DFT results

r2SCAN+SOC predicts that Ta4Nb2Mo5W [No. 139] has a calculated Eg of 0.00 eV.

TPSS gives TiSiC2 [No. 186] (on the lattice of HfSiC2) a calculated Eg of 1.05 eV.

SG4 predicts that ordered Hf1.5Zr0.5CN [No. 187] has a calculated Eg of 0.00 eV.

WC gives LiPdGa2 [No. 225] a calculated Eg of 0.00 eV.